Calculated properties

PBEsol gives rhombohedral GaLuO3 (space group R3) (fixed GaScO3 cell) a mean nearest-neighbour (NN) spacing of 1.963 Å.